Computed values

Compound & Functional & Remark & Log10 of the high-pressure rate constant in s⁻¹ (200 °C) & Log10 of the high-pressure rate constant in s⁻¹ (300 °C) & Log10 of the high-pressure rate constant in s⁻¹ (400 °C) \\
\hline
gas-phase reaction Mg(OEt)2 → MgH(OEt) + MeCHO & transition-state theory on ωB97M-V//PBE0-D3(BJ) & not checked against measurements; the saddle lies below the separated products & -1.1 & 1.5 & 3.4 \\
the gas-phase reaction ZnHEt → ZnH2 + C2H4 & transition-state theory on ωB97M-V//PBE0-D3(BJ) & not checked against measurements & -7.9 & -4.3 & -1.7 \\
the gas-phase reaction ZnMe(OMe) → ZnHMe + HCHO & transition-state theory on ωB97M-V//PBE0-D3(BJ) & not checked against measurements & -4.7 & -1.6 & 0.6 \\
gas-phase reaction GeMe3(NEt2) → GeHMe3 + EtN=CHMe & transition-state theory on CCSD(T)//PBE0-D3(BJ) & not checked against measurements & -22.0 & -15.8 & -11.5 \\
gas-phase reaction NbO(NMe2)3 → Nb(O)H(NMe2)2 + MeN=CH2 & transition-state theory on ωB97M(2)//PBE0-D3(BJ) & not checked against measurements & -8.1 & -4.4 & -1.7 \\
gas-phase reaction TiCp(OMe)3 → TiCpH(OMe)2 + HCHO & transition-state theory on ωB97M-V//PBE0-D3(BJ) & not checked against measurements & -12.8 & -8.3 & -5.2 \\
gas-phase reaction TeH(vinyl) → TeH2 + C2H2 & transition-state theory on PBE0-D3(BJ) & not checked against measurements & -12.9 & -8.0 & -4.6 \\
gas-phase reaction AsH2(OtBu) → AsH + tBuOH & transition-state theory on PBE0-D3(BJ) & not checked against measurements; the products need a change of spin & -8.8 & -4.9 & -2.2 \\
the gas-phase reaction WHF5 → WF4 + HF & transition-state theory on ωB97M-V//PBE0-D3(BJ) & not checked against measurements & -1.6 & 1.1 & 3.0 \\
gas-phase reaction Sn(NHtBu)4 → Sn(NH2)(NHtBu)3 + Me2C=CH2 & transition-state theory on ωB97M-V//PBE0-D3(BJ) & not checked against measurements & -16.7 & -11.6 & -7.9 \\
gas-phase reaction Ga(iPr)3 → GaH(iPr)2 + propene & transition-state theory on CCSD(T)//PBE0-D3(BJ) & not checked against measurements & -2.3 & 0.4 & 2.4 \\
gas-phase reaction Li(OEt) → LiH + MeCHO & transition-state theory on r²SCAN-D4//PBE0-D3(BJ) & not checked against measurements; the saddle lies below the separated products & -5.4 & -1.4 & 1.4 \\